First-principles data

compound  symmetry  system  functional  remark  result
Fe6Co2PdPtNi2  Cm  -  EAM (force field)  -  shear modulus (Hill average) 42.36 GPa; Young's modulus (Hill average) 116.0 GPa; highest zone-centre vibration of the computed cell 282.0 cm⁻¹; energy of mixing from Fe3CoPtNi and Fe3CoPdNi in the Amm2 structure 6.587 meV/atom; Poisson's ratio (Hill average) 0.369; longitudinal speed of sound in a polycrystal 4.476 km/s
Hf₅Si₄  P4₁2₁2  Ti at the Hf position (Ti_Hf) (6-fold site), 1 out of 20  r2SCAN+SOC  doubtful: it includes the strain energy of another functional's geometry  substitution energy -0.12 eV
Rh₃PtRu₈  P1  closely spaced impurity pair  MACE-MPA-0 (machine-learned potential)  -  interaction energy of the pair (negative for attraction) -0.011 eV
(010)-oriented PtSnO₄ surface  Cmmm  d_slab = 13.2 Å  MS0  doubtful: it includes the strain energy of another functional's geometry  surface energy 1.20 J/m2
La2Cu6P3  P-62m  (10-10) surface, 18.5 Å film  r2SCAN+SOC  doubtful: it includes the strain energy of another functional's geometry  surface energy 0.93 J/m2
FeTlK₂O₄  I4̄  Ti at the Fe position (Ti_Fe), 1 out of 4  PBEsol+DMFT  not the ground state  largest lasting moment of a d shell in the paramagnet 4.637 μB; largest instantaneous moment of a d shell 4.673 μB
AlGaIn₄N₆  R3  C at the N position (C_N) (next to 4 In), 1 out of 12  r²SCAN  -  net spin moment of the cell 0.997 μB; largest spin moment on one atom 0.403 μB
Al₂In₄N₃P₃  Cm  neutral N vacancy (V_N) (2-fold site), 36 atoms per supercell, pure elements as reference  GGA-PBEsol  -  formation energy 2.25 eV